CHC adsorbed on the Ir (100) facet; rev-vdW-DF2; shortest adsorbate-to-substrate C–Ir bond distance 1.99 angstrom; internal C-C bond length of the adsorbate 1.41 angstrom; d(C–H) in the adsorbate 1.09 angstrom